First-principles data

MgGaAlSe2Te2 in P1 / TASK / calculated maximum bandgap in the neighbourhood of the Fermi energy 2.723 eV / calculated energy separation between the highest filled and lowest empty states 2.723 eV
monoclinic Zn3Mo2O9 in P21/m, Be(Zn) (site 3 of 3), site fraction 1/6 / r2SCAN meta-GGA / calculated maximum bandgap in the neighbourhood of the Fermi energy 3.402 eV / calculated energy separation between the highest filled and lowest empty states 3.402 eV